Simulation summary

lithium aluminum gallium oxide Li4AlGa3O8 in P1, no. 1 | r2SCAN+rVV10 (remark: doubtful: it includes the strain energy of another functional's geometry) | ΔE_mix vs. Pna21 LiGaO2 and Pna21 LiAlO2 1.831 meV per atom